cubic NaSbF6 (space group Fm-3m)
functional: r2SCAN meta-GGA
remark: doubtful
orientationally averaged effective hole mass (harmonic average): 4.836 m_0